Computed values

When technetium substituting for hafnium in monoclinic hafnium(IV) oxide (P2_1/c) (charge 0, spin 3/2, about C1 symmetry, nucleus: Tc with 6 O at 1.93 to 2.16 Å, part of the defect and with the most spin) is calculated with DD-PBE0 on HSE06 geometries (remark: not checked against measurements), the quadrupole coupling eQVzz/h of ⁹⁹Tc is -9.97 MHz.